First-principles data

Experimentally, undoped SnCdCu2S4 (I-42m) has a band gap of 1.37 eV.
Task: estimate the hybrid DFT (HSE06) result for sodium replacing tin in stannite-type SnCdCu2S4 (1 of 4 replaced).
Answer: calculated max. energy gap near EF 0.771 eV, calculated HOMO-LUMO gap 0.000 eV and largest local spin magnetic moment μ_spin 0.094 μ_B

Q: What does DFT (PBEsol) give for the (0001) facet of In3Ti3Sc (P6_3/m) (9.4 Å slab)?
A: The electron work function is 4.19 eV.

Task: estimate the HISS result for the (1 0 0) facet of RhScLaSi2 (I-4m2) (6.2 Å slab).
Answer: calculated energy band gap 0.00 eV

Q: What does PET-OMAD-S (machine-learned potential) give for the neutral rhodium vacancy (next to 4 Mg, 6 Rh and 4 Ti) in Rh3Ti2Mg (P4/mmm) (24-atom simulation cell, with respect to the elemental phases)?
A: The defect formation energy is 2.22 eV.

Q: What does WC give for a neutral interstitial hydrogen atom in Ag5Pt3 (R-3m) (32-atom supercell, Pt-rich conditions) (remark: doubtful: it includes the strain energy of another functional's geometry)?
A: The defect formation energy is -0.36 eV.

Q: What does hybrid DFT (HSE06) give for a (010) thin film of Al3Au2NiZrSc2 (~12 Å thick ({10-10} of the parent hexagonal lattice), outermost Au replaced by Hg)?
A: The density of states within about 0.2 eV of the Fermi energy is 0.393 states/eV per atom.

Q: What does AM05 give for Mn substituting for Mg in D019 Mg3Y (P63/mmc) (1 in 18)?
A: The density of states within about 0.4 eV of the Fermi energy is 0.819 states/eV per atom, the spin polarization ratio near the Fermi energy is -5.53 %, the total spin moment ms of the cell is 3.608 μ_B and the largest local spin magnetic moment μ_spin is 3.812 μ_B.

Task: estimate the r2SCAN+SOC result for ScPt4In3 (C2/m) (remark: doubtful: the cells may differ in a second way, such as a distortion that only some of them made, so their differences needn't come from the stated change).
Answer: density of states within about 0.4 eV of the Fermi energy 0.353 states/eV per atom

Task: estimate the r2SCAN+D3(BJ)-ATM+SOC result for yttrium replacing platinum in MoPt2-type Pt2W (1 of 18 replaced).
Answer: density of states within about 0.4 eV of the Fermi energy 0.571 states/eV per atom

Q: What does DFT (PBEsol) give for the (110) surface of Co3GaAl2 (P4/mmm) (6.0 Å film)?
A: The surface energy σ is 2.23 J/m2.

Task: estimate the rev-vdW-DF2 result for an atomically thin sheet of Hf2TiS6 (P-31m) (1L nanosheet).
Answer: ionization potential 6.33 eV

Q: What does hybrid DFT (HSE06) give for the (0 1 0) facet of IrLaCa2 (Pnma) (9.6 Å slab) (remark: doubtful: it includes the strain energy of another functional's geometry)?
A: The surface energy σ is 0.53 J/m2.

Q: What does B3PW91 give for neutral antisite indium on the sodium sublattice in In2NaKI4 (P2/m) (supercell of 32 atoms)?
A: The calculated max. energy gap near EF is 3.265 eV and the calculated HOMO-LUMO gap is 3.265 eV.

Q: What does PET-MAD-S 1.6 (machine-learned potential) give for Al2Pd4TiHf (P-6m2)?
A: The lowest zone-centre optic mode frequency (negative when imaginary) is 71.13 cm-1.

Q: What does DFT (r2SCAN) give for Hf4Ba5S13 (I4/mmm)?
A: The a is 4.988 Å and the c is 45.58 Å.

Task: estimate the DFT (r2SCAN) result for neutral antisite manganese on the yttrium sublattice (site 4 of 4) in MnY4Ge8 (Pmm2) (26-atom simulation cell, with respect to the elemental phases) (remark: doubtful).
Answer: defect formation energy 3.20 eV